| Compound | Space group | Case | Functional | Remark | Surface energy σ [J/m²] |
|---|---|---|---|---|---|
| RbKSe5 | Cm | (010) surface, 16.8 Å film | DFT-PBEsol | - | 0.26 |
| LiAlSe2 | I-42d | (110) surface, 10.3 Å film | DFT-HSE06 | - | 0.51 |
| intermetallic Ba4SrAu (010) | P21/m | 8.4-Å-thick slab | DFT-PBEsol | - | 0.37 |
| AuSb (gold antimonide) | Fm-3m | (110) surface plane, 8.0-Å-thick slab | HSE12s | doubtful: it includes the strain energy of another functional's geometry | 0.53 |
| RbIO2F2 (100) | Pca21 | 12.7-Å-thick slab | DFT-r2SCAN | - | 0.23 |
| ordered Ga0.5Al0.5BP2 (010) | Cm | 3.5-Å-thick slab | DFT-HSE06 | doubtful: it includes the strain energy of another functional's geometry | 0.72 |
| RuIrCo3 | Imm2 | (010) surface, 3.5 Å film | DFT-r2SCAN | doubtful: it includes the strain energy of another functional's geometry | 2.36 |
| HgZn2S2Se | P3m1 | (11-20) surface, 6.0 Å film | DFT-HSE06 | - | 0.33 |